Computed values

At the r2SCAN+rVV10 level, C10H10Cl2Cr2N2O6 [No. 14] shows a mean Bader basin volume V_Bader of N of 12.4 Å³, a mean Bader basin volume V_Bader of H of 4.7 Å³, a mean Bader basin volume V_Bader of Cr of 7.7 Å³, a mean Bader basin volume V_Bader of C of 10.3 Å³, a mean Bader basin volume V_Bader of O of 17.6 Å³ and a mean Bader basin volume V_Bader of Cl of 30.7 Å³.
At the r2SCAN+rVV10 shifted to the HSE06 gap level, CsPaH2Br8 [No. 2] shows an E_onset (direct absorption, α = 1/μm) of 3.68 eV, a theoretical offset of the absorption onset above the band gap of 0.24 eV, an E_onset (direct absorption, α = 10/μm) of 3.78 eV, an α_dir(589 nm) of 0.00 per μm and a limiting efficiency of a 0.5-micrometre-thick solar cell based on the direct absorption spectrum of 0.8 %.
According to r2SCAN, Ta2ZnGa2Al3 [P-4m2] (remark: metallic, and in good metals electrons carry most of the heat) has a B/G ratio of 1.35, a longitudinal acoustic velocity of 5.68 km s⁻¹, a shear-wave speed cs of 3.47 km s⁻¹, an average elastic wave velocity vm of 3.83 km s⁻¹, a ΘD of 458 K and a minimum lattice thermal conductivity of 1.1 W/m·K.
According to r2SCAN, K3Np2TiS6 [No. 12] has a me* along b of 0.30 mₑ, a me* (4° from a*) of 0.90 mₑ and an electron mass 4° off the c-axis of 2.3 mₑ.
According to r2SCAN+U, NaCeSnCl6 [No. 163] has a separation of the two highest valence bands in the VBM spin channel of 0.00 eV and a depth of the opposite-spin valence-band top below the VBM of 0.67 eV.
At the r2SCAN+rVV10 level, SrCd2Br6·8H2O [No. 18] shows a hole effective mass along the a axis of 1.6 mₑ, a c-axis hole effective mass of 5.0 mₑ and a mh* (∥ b) of 19 mₑ.
At the r2SCAN level, Zr6PdAl [No. 139] shows a real dielectric function ε1(633 nm) of -5.7 and an imaginary part of the dielectric function at 633 nm of 23.
According to r2SCAN, La2Ni4PdGa3 [No. 115] has a K0 of 110 GPa.
According to r2SCAN+rVV10, Y4GaSbTe2 [No. 10] has a theoretical SOC-corrected band gap of 0.00 eV.
According to r2SCAN+U+rVV10, TlCuMnCl6 [No. 5] has a VBM-referenced center of mass of the occupied Mn 3d partial DOS of -3.98 eV, a per-atom electron population of the occupied Cl(3p) states of 5.5 and a VBM-referenced center of mass of the occupied Cl 3p partial DOS of -2.52 eV.
According to r2SCAN+rVV10, Ba4Zn3Bi8 [No. 115] has a CIELAB lightness of 65, an a* value of 2, a b* value of -12 and a C* of 12.
At the r2SCAN+U level, Ni2Co3O8 [No. 2] shows a K0 of 169 GPa.
At the r2SCAN level, Y4RhZn3 [No. 123] shows an Y 4d projected DOS at the Fermi level (states/eV per Y atom) of 0.97, a Rh 4d projected DOS at the Fermi level (states/eV per Rh atom) of 0.43 and a Zn 3d projected DOS at the Fermi level (states/eV per Zn atom) of 0.019.
At the r2SCAN+rVV10 level, Ca3HgI8 [No. 166] shows an electric field gradient Vzz at Ca of 0.27 ×10²¹ V/m², a calcium electric field gradient (EFG) asymmetry parameter of 0.32, a modulus of the calcium nuclear quadrupole coupling e²Qq/h of 0.267 MHz and a highest ν_NQR(Ca) of 0.057 MHz.
At the r2SCAN level, Y2MnIr3Ge4 [No. 115] shows an atomic volume of 18 Å³/atom.
According to r2SCAN, CaRh3Sn2 [No. 183] has a Ca 3d projected DOS at the Fermi level (states/eV per Ca atom) of 0.13, a Rh 4d projected DOS at the Fermi level (states/eV per Rh atom) of 0.52, a Sn 5s projected DOS at the Fermi level (states/eV per Sn atom) of 0.028 and a Sn 5p projected DOS at the Fermi level (states/eV per Sn atom) of 0.36.
According to r2SCAN, ZrTi2Al [No. 63] has a Zr 4d projected DOS at the Fermi level (states/eV per Zr atom) of 0.43, a Ti 3d projected DOS at the Fermi level (states/eV per Ti atom) of 0.53 and an Al 3p projected DOS at the Fermi level (states/eV per Al atom) of 0.097.
At the r2SCAN level, ZrNbGe [P4/nmm] shows a C_abs/V of a small sphere in water (400–700 nm) of 12 μm²/μm³ and a C_abs/V of a small sphere in water (700–1350 nm) of 5.2 μm²/μm³.
According to r2SCAN shifted to the HSE06 gap, MgScO(BO3) [No. 62] has a refractive index n along [100] at λ = 589 nm of 1.79, a refractive index n along [010] at λ = 589 nm of 1.78 and a nc(589 nm) of 1.80.
According to r2SCAN, Fe15Ge [No. 65] has a ħω_p of 4.33 eV, an RMS Fermi velocity of 4.12 ×10⁵ m/s, a ρλ of 13.1 ×10⁻¹⁶ Ω m², a ħω_p,min of 4.17 eV, a max. plasma freq. of 4.56 eV and a ρ0λ along the best axis of 10.7 ×10⁻¹⁶ Ω m².
According to r2SCAN, LaYGa2 [P4/mmm] has a N(EF) of 0.48 per eV per atom.
According to r2SCAN, Sc3Zr2TiN6 [No. 12] has a ħω_p of 5.16 eV, an RMS Fermi velocity of 6.34 ×10⁵ m/s, a ρλ of 12.3 ×10⁻¹⁶ Ω m², a ħω_p,min of 4.75 eV, a max. plasma freq. of 5.37 eV and a ρ0λ along the best axis of 11.1 ×10⁻¹⁶ Ω m².
At the r2SCAN level, Pd8Cu2In [No. 12] shows a per-atom electron population of the occupied In(5p) states of 1.9 and a centre of gravity of the occupied In 5p states with respect to the Fermi energy of -3.68 eV.
At the r2SCAN level, MgRuSi [P4/nmm] shows an enthalpy of formation of -0.5 eV/atom.